Computed values

Calculations on substitutional Al on the Ru site at the Σ5(310)[001] symmetric tilt grain boundary of CsCl-type RuAl (boundary loaded with 3.55 solute atoms per nm²) with r2SCAN + Landauer transport (remark: this method missed its lab check on pure metals' clean boundaries; may not be converged) yield a ΔRA relative to the clean boundary of -0.090 fΩ m², a specific resistance of 2.30 fΩ m², a mean electron reflection probability of 75.0 % and an area-normalised Landauer conductance, G/A of 0.3262 ×10¹⁵ S/m².

Calculations on the gas-phase reaction e + BF(NH2)2 → B(NH2)2 + F⁺ + 2e with PBE0-D3(BJ)//ωB97X-D3(BJ) (remark: not checked against measurements) yield a 0 K thermochemical threshold energy of 24.44 eV.